DFT results

crystal	case	method	remark	shortest bond from adsorbate H to surface La [Å]	shortest bond from adsorbate Zn to surface O [Å]	largest change in Zn-C bond length on adsorption [Å]
ZnEt2 adsorbed on hydroxylated hexagonal La2O3(0001), with 10.0 OH per nm²	coverage 0.83 per nm², intact	r2SCAN+rVV10	one of several forms of this termination; the surface is metastable, as it has a lower form	2.67	2.11	0.095